DFT results

At the harmonic transition-state theory on RPBE//rev-vdW-DF2 level, the reaction Rh(acac)(CO)2* → Rh(CO)2* + acac* on Rh(211) precovered with 7.9 O per nm² (1.78 nm² cell, acac: acetylacetonate) (remark: the surface itself rearranges; DFT didn't follow the whole path; may be too fast, as any rise to the separated fragments isn't counted; the reactant is unbound in this method, so this means little) shows a log10 of the forward rate constant in s⁻¹ at 200 °C of -1.0, a log10 of the forward rate constant in s⁻¹ at 300 °C of 1.3 and a log10 of the forward rate constant in s⁻¹ at 400 °C of 3.0.
At the LAK on r2SCAN geometries level, an O atom (bonded to 3 Ga; 2.49 Å from the defect) at an O vacancy holding one H (charge +1; as H on metal; the missing O was bonded to 3 Ga; nearest metals Ga at 1.6 Å, Ga at 2.0 Å, Ga at 3.0 Å, Ga at 3.1 Å and Zn at 3.3 Å) in amorphous ternary oxide containing gallium and zinc in a mole ratio of 5 to 1 (remark: such values missed their lab check; a learned potential made the glass; includes a lasting rearrangement of the glass) shows a C_Q(¹⁷O) of 5.18 MHz.
According to DFT-r2SCAN, Cr migration by the vacancy mechanism in Mo2C (Pbcn) (on Mo's site, paired with a vacancy of Mo, axes a < c < b) (remark: not checked against measurements; activation energies built on it missed their lab check) has an Em along [100] of 2.61 eV, an upper-bound migration barrier for diffusion in the (010) plane of 2.65 eV, an upper bound on the 3D migration barrier of 2.68 eV and an energy of the highest solute–vacancy exchange transition state above the lowest-energy solute–vacancy pair of 2.17 eV.
According to TASK, a Si vacancy with added 4 H near the interface of amorphous SiO₂ on amorphous InGaZnO₄ (1.8 Å deep in a-SiO₂, measured from interface 1) (remark: one site in one model; shallow levels aren't counted) has a most stable defect charge state with the Fermi energy at the amorphous InGaZnO₄ valence-band edge of 1 e and a stable charge state with the Fermi level at the conduction band minimum of a-InGaZnO₄ of 0.00 e.
At the DFT-r2SCAN level, an ordered alloy formed by replacing 1 out of every 8 N atoms with S in titanium nitride (TiN) (#225) (neutral Ti8N7S cell of symmetry Fm-3m, in tension along [100], other stresses relaxed) shows a dilatation at 1% applied strain in tension of 0.7 %, a dilatation at 2.5% applied strain in tension of 1.7 %, a dilatation at 5% applied strain in tension of 3.4 %, a dilatation at 7.5% applied strain in tension of 5.2 %, a dilatation at 10% applied strain in tension of 6.8 % and a dilatation at 12.5% applied strain in tension of 8.4 %.
According to DFT-PBEsol, a free-standing (110) nanofilm (thickness 1.84 nm) of cobalt (Co) (#225) (15 atomic layers thick, [11̄0] transport at 300 K, states projected onto atom-centered spheres) (remark: a lower magnetic state may have been missed) has a fraction of the ballistic conductance carried by layer 13 from the top of 7.1 %, a fraction of the ballistic conductance carried by layer 14 from the top of 5.9 % and a fraction of the ballistic conductance carried by layer 15 from the top of 6.5 %.
According to rev-vdW-DF2, the reaction 3 Al(C2H5)3(g) + Ni(CH2CHCH2)2(g) → NiAl(s) + 2 Al(CH2CHCH2)(C2H5)2(g) + 5 C2H4(g) + 5/2 H2(g) (remark: this method missed its lab check, putting depositions too far uphill) has a ΔE_elec of reaction of 2.23 eV, a reaction free energy at 200 °C with each gas at 1 bar of -1.73 eV, a reaction free energy at 300 °C with each gas at 1 bar of -2.42 eV and a reaction free energy at 400 °C with each gas at 1 bar of -3.11 eV.
At the rev-vdW-DF2//r2SCAN+rVV10 level, the reaction O-InMe2* + H → O-InMe* + CH4 (ligand's removal by a hydrogen atom; following O-H* + InMe3 → O-InMe2* + CH4; the grafted In is bonded to one O and one OH of the surface) on low-cristobalite SiO₂(101) carrying 4.9 single (Q³) SiOH groups per 100 Å² (lateral cell size 1.63 nm²) (remark: not checked against measurements; a lower path may exist; an electron probably moves, or a bond changes, on adsorption; the surface has already gained unpaired spins) shows a transition-state energy above the adsorbed reactants of 0.16 eV.